Simulation summary

monoclinic LaSeS [P2$_1$/c] | HSE06 | calculated direct band gap: 1.59 eV | calculated fundamental gap including spin–orbit effects: 0.30 eV
MgAu3Zn2 [P4/mmm] | r²SCAN | occupation n_5d per Au atom: 9.8 | occupied Au 5d band center relative to the Fermi level: -5.11 eV | occupation n_3d per Zn atom: 10 | occupied Zn 3d band center relative to the Fermi level: -7.91 eV
rhombohedral ZrHSeI [R3m] | r2SCAN+rVV10 | average Bader charge of Zr: 1.96 e | average Bader charge of H: -0.56 e | average Bader charge of Se: -0.92 e | average Bader charge of I: -0.48 e
Na3Mn2ThSe6 [C2/m] | r²SCAN | volume: 24.0 Å³ per atom